Calculated properties

Q: What does r²SCAN on HSE06 geometries give for Fe on Al's site in wurtzite AlN (P63mc) (charge -1, spin 2, about Cs symmetry, nucleus: Al with 4 N at 1.84 to 1.91 Å, 3.09 Å from the atom with the most spin) (remark: the isotropic part lacks core polarization)?
A: The isotropic hyperfine parameter a for ²⁷Al is 2.27 MHz and the ²⁷Al anisotropic hyperfine constant b (A∥ = a + 2b) is 0.62 MHz.

Q: What does DD-PBE0 on HSE06 geometries give for a Ca atom occupying an Al lattice site next to a N atom occupying an O lattice site in sapphire (alumina) (charge -1, spin 1/2, about C1 symmetry, nucleus: Al with 5 O at 1.88 to 1.97 Å and 1 N at 1.96 Å, 1.96 Å from the atom with the most spin) (remark: the isotropic part lacks core polarization)?
A: The isotropic hyperfine parameter a for ²⁷Al is -21.7 MHz and the ²⁷Al anisotropic hyperfine constant b (A∥ = a + 2b) is 1.08 MHz.